DFT results

| compound | system | method | remark | charge-state transition level (0/+) under the CBM [eV] | charge-state transition level (-/0) under the CBM [eV] | charge-state transition level (0/+) referenced to the VBM [eV] | charge-state transition level (-/0) referenced to the VBM [eV] |
|---|---|---|---|---|---|---|---|
| N on O's site in amorphous InGaZnO4 (cooled at 3 K/ps) | at an O site originally bonded to Ga at 1.84 Å, In at 2.06 Å, In at 2.12 Å | HSE | a learned potential made the glass; not checked against measurements, and a related check on crystals missed; a single hole may be bound too weakly; one site in one model | 1.13 | 0.88 | 1.52 | 1.78 |